Computed values

When amorphous Zn0.9Ga0.1O0.76N0.19 on GaN is calculated with r²SCAN with hybrid band edges (remark: a learned potential made the glass), the valence band offset (barrier for holes) is -0.10 eV.